DFT results

| Crystal | Symmetry | Case | Functional | Remark | Result |
|---|---|---|---|---|---|
| Y2Ni2Ga3 intermetallic | C2/m, no. 12 | +3% shear, axes [010] and [001] | PBEsol | - | near-Fermi-level density of states (DOS, window half-width ≈ 0.2 eV) 0.707 states/eV per atom; E(ε) − E(0) 3.594 meV per atom; τ_shear 2.279 GPa |
| TiMnIrNi intermetallic | P42/mmc, no. 131 | constrained to the TiMnIrRu lattice | PBEsol | - | near-Fermi-level density of states (DOS, window half-width ≈ 0.2 eV) 0.749 states/eV per atom; spin polarization near the Fermi level -39.39 %; elastic stiffness constant C11 263.0 GPa; elastic stiffness constant C12 59.00 GPa; elastic stiffness constant C13 182.8 GPa; elastic stiffness constant C33 200.3 GPa |
| lutetium bismuth telluride (Lu5BiTe4) | Immm, no. 71 | - | PBEsol | - | near-Fermi-level density of states (DOS, window half-width ≈ 0.2 eV) 0.476 states/eV per atom |
| Hf3Cr2C2N3 | R3m, no. 160 | constrained to the Ti3Cr2C2N3 lattice | r2SCAN | - | near-Fermi-level density of states (DOS, window half-width ≈ 0.2 eV) 0.277 states/eV per atom; spin polarization near the Fermi level 16.98 %; largest local spin magnetic moment μ_spin 2.274 μB |
| Nb4PbC2 | R-3m | on the lattice of Nb4GaC2 | r2SCAN | - | near-Fermi-level density of states (DOS, window half-width ≈ 0.2 eV) 0.588 states/eV per atom |
| Ba2Zn7Al intermetallic | P-4m2, no. 115 | - | r2SCAN | - | near-Fermi-level density of states (DOS, window half-width ≈ 0.2 eV) 0.633 states/eV per atom |
| Rh3Ag2 | R-3m | - | PBEsol | - | near-Fermi-level density of states (DOS, window half-width ≈ 0.2 eV) 1.128 states/eV per atom |
| TiNiAl intermetallic | P63/mmc, no. 194 | constrained to the TiPdAl lattice | PBEsol | - | near-Fermi-level density of states (DOS, window half-width ≈ 0.2 eV) 0.752 states/eV per atom; G_Hill 36.39 GPa; Hill-averaged Young's modulus 96.61 GPa; elastic stiffness constant C11 171.5 GPa; elastic stiffness constant C12 63.23 GPa; elastic stiffness constant C13 55.85 GPa |
| ordered Ga0.6In0.4 | R-3m, no. 166 | - | WC | - | near-Fermi-level density of states (DOS, window half-width ≈ 0.2 eV) 0.391 states/eV per atom |
| CuGe2SeTe2 | Imm2 | - | LDA | - | near-Fermi-level density of states (DOS, window half-width ≈ 0.2 eV) 0.479 states/eV per atom |
| ordered Mg0.5Zn0.5PbTe2 | P3m1, no. 156 | constrained to the MgHg2ZnTe4 lattice | PBEsol | - | near-Fermi-level density of states (DOS, window half-width ≈ 0.2 eV) 0.107 states/eV per atom |
| MoSi4C5 | R3m, no. 160 | - | GFN1-xTB (tight binding) | - | near-Fermi-level density of states (DOS, window half-width ≈ 0.2 eV) 0.258 states/eV per atom |
| ordered LaPdAl0.5In0.5Ga2 | Pmm2, no. 25 | - | HSE06 | - | near-Fermi-level density of states (DOS, window half-width ≈ 0.2 eV) 0.355 states/eV per atom; G_Hill 40.91 GPa; Hill-averaged Young's modulus 105.8 GPa; Poisson's ratio νH in the Hill approximation 0.294; longitudinal sound speed in the polycrystalline material 4.396 km/s; shear sound speed (polycrystalline) 2.376 km/s |
| Bi-IV | Cmce, no. 64 | +4.5% [001] uniaxial strain, lateral dimensions fixed | r2SCAN | doubtful | near-Fermi-level density of states (DOS, window half-width ≈ 0.2 eV) 0.577 states/eV per atom |
| tungsten tin platinum sulfide (WSnPtS6) | P3m1, no. 156 | - | LDA | - | near-Fermi-level density of states (DOS, window half-width ≈ 0.2 eV) 0.177 states/eV per atom |
| Sc2GeAt2 | R-3m, no. 166 | - | TM | - | near-Fermi-level density of states (DOS, window half-width ≈ 0.2 eV) 0.148 states/eV per atom |
| Sn3Mg2SeTe4 | R3m | - | PBEsol | - | near-Fermi-level density of states (DOS, window half-width ≈ 0.2 eV) 0.022 states/eV per atom |
| HfFe4Zn2Ge | P4/mmm | - | PBEsol+SOC | - | near-Fermi-level density of states (DOS, window half-width ≈ 0.2 eV) 0.948 states/eV per atom; largest local spin magnetic moment μ_spin 1.588 μB; largest magnitude of the atomic orbital moment μL 0.058 μB |
| Ta5W3 intermetallic | R32, no. 155 | uniaxially strained by +2% along [0001] | r2SCAN | - | near-Fermi-level density of states (DOS, window half-width ≈ 0.2 eV) 1.017 states/eV per atom |
| magnesium rhodium copper oxide (Mg2RhCuO6) | R3, no. 146 | - | SCAN | - | near-Fermi-level density of states (DOS, window half-width ≈ 0.2 eV) 0.541 states/eV per atom |
| Mn2FePtNi2 intermetallic | P4mm, no. 99 | - | mBEEF | - | near-Fermi-level density of states (DOS, window half-width ≈ 0.2 eV) 0.481 states/eV per atom; spin polarization near the Fermi level -38.20 %; largest local spin magnetic moment μ_spin 3.853 μB |
| TaMnIrNi | Pmmm | - | HSE03 | - | near-Fermi-level density of states (DOS, window half-width ≈ 0.2 eV) 0.424 states/eV per atom; spin polarization near the Fermi level -81.32 %; largest local spin magnetic moment μ_spin 3.485 μB |
| cobalt gallium germanide (CoGaGe) | P4/nmm, no. 129 | - | rMS-RPBEl | - | near-Fermi-level density of states (DOS, window half-width ≈ 0.2 eV) 0.321 states/eV per atom; spin polarization near the Fermi level 23.58 %; largest local spin magnetic moment μ_spin 0.608 μB |
| IrNi4 | Immm | - | vdW-DF2 | - | near-Fermi-level density of states (DOS, window half-width ≈ 0.2 eV) 1.869 states/eV per atom; spin polarization near the Fermi level -31.29 %; largest local spin magnetic moment μ_spin 0.621 μB |
| ordered MnP0.25As0.75 | Pm, no. 6 | - | HSE06 | - | near-Fermi-level density of states (DOS, window half-width ≈ 0.2 eV) 0.409 states/eV per atom; spin polarization near the Fermi level -23.21 %; largest local spin magnetic moment μ_spin 3.196 μB |
| Ti6RhPd intermetallic | Pm-3, no. 200 | - | r2SCAN | doubtful: the average over energy may be far from the value at the Fermi level itself, and can even change the other way | near-Fermi-level density of states (DOS, window half-width ≈ 0.2 eV) 1.373 states/eV per atom |
| Ti2MnFeIr2Al2 | P-4m2, no. 115 | - | r2SCAN | - | near-Fermi-level density of states (DOS, window half-width ≈ 0.2 eV) 0.423 states/eV per atom; spin polarization near the Fermi level -94.96 %; largest local spin magnetic moment μ_spin 1.447 μB; local orbital moment on the most magnetic species 0.062 μB |
| InSc3N3Sb | P3m1, no. 156 | - | LDA | - | near-Fermi-level density of states (DOS, window half-width ≈ 0.2 eV) 0.280 states/eV per atom |
| Zr3CP | Cmcm, no. 63 | - | r2SCAN | - | near-Fermi-level density of states (DOS, window half-width ≈ 0.2 eV) 0.389 states/eV per atom; G_Hill 104.8 GPa; Hill-averaged Young's modulus 259.7 GPa; Poisson's ratio νH in the Hill approximation 0.239; longitudinal sound speed in the polycrystalline material 6.957 km/s; shear sound speed (polycrystalline) 4.074 km/s |
| CmSi2 | I41/amd, no. 141 | - | PBEsol+SOC | - | near-Fermi-level density of states (DOS, window half-width ≈ 0.2 eV) 0.682 states/eV per atom; largest local spin magnetic moment μ_spin 6.057 μB; largest magnitude of the atomic orbital moment μL 0.244 μB |
| strontium platinum silver antimonide (Sr2Pt4AgSb3) | P-4m2, no. 115 | uniaxially strained by -3% along [001] | PBEsol | doubtful | near-Fermi-level density of states (DOS, window half-width ≈ 0.2 eV) 0.371 states/eV per atom |
| hafnium tin platinum telluride (HfSnPtTe6) | P3m1, no. 156 | - | r²SCAN+D3(BJ) | - | near-Fermi-level density of states (DOS, window half-width ≈ 0.2 eV) 0.275 states/eV per atom |